Simulation summary

Interstitial Cr in Nb (Im-3m) was studied in r2SCAN (remark: not checked against measurements), where its heat of solution of Cr from bulk chromium equals 3.18 eV. Within PBEsol on r2SCAN geometries, an extra Ni atom in amorphous Zr2Al2O7 (charge +2, Fermi level at mid-gap, mean over cells' lowest sites) (remark: not checked against measurements; a learned potential made the glass) is found to have an incorporation energy with respect to bulk Ni of 1.68 eV and an insertion energy relative to an isolated Ni atom of -3.78 eV. One triplet O2 molecule in MgAl₂O₄ with an amorphous structure (at one cell's lowest site, centred 2.22 Å from the nearest atom of the undisturbed glass, closest contact O to O 2.44 Å) was studied in r2SCAN+rVV10 (remark: not checked against measurements; a learned potential made the glass; the search can miss sites where the gas takes an electron or reacts), where its incorporation energy E_inc (free-gas reference, negative means bound) equals 1.31 eV and its solution-energy zero-point correction ΔE_ZPE equals 0.06 eV. Within optB86b-vdW on r2SCAN geometries, silver on the hafnium site in HfB₂ (hafnium diboride) (P6/mmm) (remark: not checked against measurements; may not be converged with the cell's size) is found to have a defect formation energy of dissolved Ag, chemical potentials fixed by bulk Ag and bulk Hf of 5.88 eV. Within PBEsol on r2SCAN geometries, niobium on the zirconium site in ZrC (zirconium carbide) (Fm-3m) (remark: not checked against measurements) is found to have a defect formation energy of dissolved Nb, chemical potentials fixed by bulk Nb and bulk Zr of 0.40 eV. Within r2SCAN, Sc on Mo's site in Mo2C (Pbcn) (rich limits set by the pure elements or spontaneous vacancies, ignoring other compounds) (remark: not checked against measurements) is found to have a Sc impurity formation energy in the Mo-rich limit, referenced to bulk Sc of -1.08 eV and a Sc impurity formation energy in the C-rich limit, referenced to bulk Sc of -1.33 eV. Within r2SCAN, a boron interstitial defect in TaSi₂ (tantalum disilicide) (P6₂22) (most stable site, B next to 4 Si and 4 Ta, B taken from B2H6 with release of H2) (remark: not checked against measurements) is found to have a heat of solution without zero-point correction of 1.72 eV and a ZPE-corrected solution energy of 1.39 eV. A zirconium interstitial defect in tantalum nitride (Ta₄N₅) (I4/m) was studied in optB86b-vdW on r2SCAN geometries (remark: not checked against measurements; it pushes an atom of Ta off its site), where its heat of solution of Zr from bulk zirconium equals -0.91 eV. Magnesium on the platinum site in PtAl₂ (platinum dialuminide) (Fm-3m) was studied in optB86b-vdW on r2SCAN geometries (remark: not checked against measurements), where its defect formation energy of dissolved Mg, chemical potentials fixed by bulk Mg and bulk Pt equals 3.87 eV. K on Zr's site in ZrB2 (P6/mmm) (rich limits set by the pure elements or spontaneous vacancies, ignoring other compounds) was studied in PBEsol on r2SCAN geometries (remark: not checked against measurements; may not be converged with the cell's size), where its K impurity formation energy in the Zr-rich limit, referenced to bulk K equals 7.38 eV and its K impurity formation energy in the B-rich limit, referenced to bulk K equals 4.14 eV. B trapped at a vacancy of Al in Ni2Al3 (P-3m1) (the lowest of the inequivalent Al sites, B next to 6 Ni and 6 Al, including the vacancy's formation, B taken from α-rhombohedral B, removed Al referred to the pure element) was studied in RPBE on rescaled r2SCAN geometries (remark: not checked against measurements), where its heat of solution without zero-point correction equals 2.02 eV. Within optB86b-vdW on r2SCAN geometries, Cd on Ni's site in Ni2Si (Pnma) (the lowest of the inequivalent sites, rich limits set by the pure elements or spontaneous vacancies, ignoring other compounds) (remark: not checked against measurements) is found to have a Cd impurity formation energy in the Ni-rich limit, referenced to bulk Cd of 2.57 eV and a Cd impurity formation energy in the Si-rich limit, referenced to bulk Cd of 1.76 eV. Within optB86b-vdW on r2SCAN geometries, tin on the hafnium site in HfN (hafnium nitride) (Fm-3m) (rich limits set by the pure elements or spontaneous vacancies, ignoring other compounds) (remark: not checked against measurements) is found to have a Sn impurity formation energy in the Hf-rich limit, referenced to bulk Sn of 6.13 eV and a Sn impurity formation energy in the N-rich limit, referenced to bulk Sn of 4.47 eV. Chromium on the nickel site in NiSi (nickel monosilicide) (Pnma) (rich limits set by the pure elements or spontaneous vacancies, ignoring other compounds) was studied in RPBE on r2SCAN geometries (remark: not checked against measurements), where its Cr impurity formation energy in the Ni-rich limit, referenced to bulk Cr equals 1.09 eV and its Cr impurity formation energy in the Si-rich limit, referenced to bulk Cr equals 0.16 eV. Within RPBE on rescaled r2SCAN geometries, interstitial F in Ti2AlC (P63/mmc) (most stable site, F next to 3 Al and 2 Ti, F taken from F2 gas) (remark: not checked against measurements) is found to have a heat of solution without zero-point correction of -2.58 eV and a solution energy including r2SCAN zero-point energy of -2.57 eV. A sulfur interstitial defect in Ti₂N (dititanium nitride) (P4₂/mnm) (most stable site, S takes a site of N and pushes that atom out, S next to 6 Ti, host N displaced off the lattice sites, S taken from H2S with release of H2) was studied in r2SCAN+rVV10 on rescaled r2SCAN geometries (remark: not checked against measurements; the lowest interstitial has a host atom off its site, which may take a high barrier to reach; in the undisturbed crystal it would dissolve less, bind to vacancies more strongly and perhaps move faster), where its heat of solution without zero-point correction equals -0.12 eV and its solution energy including r2SCAN zero-point energy equals -0.18 eV. Iron on the tungsten site in WN (tungsten mononitride) (Pm-3m) was studied in RPBE on r2SCAN geometries (remark: not checked against measurements), where its defect formation energy of dissolved Fe, chemical potentials fixed by bulk Fe and bulk W equals 1.62 eV. Within r2SCAN, gallium on the nitrogen site in VN (vanadium nitride) (P-6m2) (rich limits set by the pure elements or spontaneous vacancies, ignoring other compounds) (remark: not checked against measurements) is found to have a Ga impurity formation energy in the V-rich limit, referenced to bulk Ga of 6.38 eV and a Ga impurity formation energy in the N-rich limit, referenced to bulk Ga of 9.09 eV. Within HSE06 on r2SCAN geometries, cobalt interstitial in amorphous HfAl₂O₅ (charge +1, Fermi level at mid-gap, mean over cells' lowest sites) (remark: not checked against measurements; a learned potential made the glass) is found to have an insertion energy relative to an isolated Co atom of -3.05 eV. Within PBEsol on r2SCAN geometries, a beryllium interstitial defect in NbB₂ (niobium diboride) (P6/mmm) (remark: not checked against measurements; it pushes an atom of B off its site) is found to have a heat of solution of Be from bulk beryllium of 5.19 eV. Within PBEsol on r2SCAN geometries, osmium on the iridium site in IrO₂ (iridium oxide) (P4₂/mnm) (remark: not checked against measurements) is found to have a defect formation energy of dissolved Os, chemical potentials fixed by bulk Os and bulk Ir of -0.50 eV. Ge on Rh's site in RhSi (Pnma) (rich limits set by the pure elements or spontaneous vacancies, ignoring other compounds) was studied in PBEsol on r2SCAN geometries (remark: not checked against measurements), where its Ge impurity formation energy in the Rh-rich limit, referenced to bulk Ge equals 3.04 eV and its Ge impurity formation energy in the Si-rich limit, referenced to bulk Ge equals 1.27 eV. ruthenium interstitial in amorphous TeO₂ (charge +2, Fermi level at mid-gap, mean over cells' lowest sites) was studied in HSE06 on r2SCAN geometries (remark: not checked against measurements; a learned potential made the glass), where its insertion energy relative to an isolated Ru atom equals -4.16 eV. Within PBEsol on r2SCAN geometries, iridium on the ruthenium site in Ru-Al compound Ru₂Al₃ (I4/mmm) (rich limits set by the pure elements or spontaneous vacancies, ignoring other compounds) (remark: not checked against measurements) is found to have an Ir impurity formation energy in the Ru-rich limit, referenced to bulk Ir of -0.70 eV and an Ir impurity formation energy in the Al-rich limit, referenced to bulk Ir of -2.38 eV. Within PBEsol on r2SCAN geometries, lithium on the aluminum site in Os-Al compound OsAl (Pm-3m) (rich limits set by the pure elements or spontaneous vacancies, ignoring other compounds) (remark: not checked against measurements) is found to have a Li impurity formation energy in the Os-rich limit, referenced to bulk Li of 1.56 eV and a Li impurity formation energy in the Al-rich limit, referenced to bulk Li of 2.27 eV. zirconium interstitial in amorphous Ru₅₀Ti₅₀ (relaxed from the largest voids, mean over sites) was studied in PBEsol on r2SCAN geometries (remark: not checked against measurements; a learned potential made the glass), where its incorporation energy with respect to bulk Zr equals 0.12 eV and its solution energy at the easiest hop's saddle against bulk Zr equals 1.37 eV. Within RPBE on r2SCAN geometries, germanium on the nitrogen site in V₂N (divanadium nitride) (P-31m) (the lowest of the inequivalent sites) (remark: not checked against measurements) is found to have an E_sol(Ge) vs. bulk Ge and N₂ of 5.69 eV. Within r2SCAN+rVV10 on r2SCAN geometries, an extra Y atom in hydrogenated amorphous silicon carbonitride (SiCN:H) with 21% H (charge +2, Fermi level at mid-gap, mean over cells' lowest sites) (remark: not checked against measurements; the glass is a bond-switching model; the guest binds to a flaw of the glass in some cells; the glass settled further in some cells; charge or spin leaves the guest in some cells) is found to have an incorporation energy with respect to bulk Y of -1.65 eV and an insertion energy relative to an isolated Y atom of -5.99 eV. In on Ta's site in TiTaN2 (I41/amd) (an ordered alloy) was studied in RPBE on r2SCAN geometries (remark: not checked against measurements), where its defect formation energy of dissolved In, chemical potentials fixed by bulk In and bulk Ta equals 3.99 eV. O bound to the N vacancy in NbN (niobium nitride) (P-6m2) (O next to 6 Nb and 2 N, including the vacancy's formation, O taken from O2 gas, removed N referred to the pure element) was studied in r2SCAN+rVV10 on rescaled r2SCAN geometries (remark: not checked against measurements), where its heat of solution without zero-point correction equals -1.36 eV and its solution energy including r2SCAN zero-point energy equals -1.32 eV. a single Ca impurity in phosphosilicate glass at 1 P : 8 Si (charge +2, Fermi level at mid-gap, mean over cells' lowest sites) was studied in r2SCAN+rVV10 on r2SCAN geometries (remark: not checked against measurements; the glass is a bond-switching model), where its incorporation energy with respect to bulk Ca equals -2.70 eV and its insertion energy relative to an isolated Ca atom equals -4.93 eV. Within r2SCAN, an indium interstitial defect in MoP (molybdenum phosphide) (P-6m2) (remark: not checked against measurements; it pushes an atom of P off its site) is found to have a heat of solution of In from bulk indium of 7.84 eV.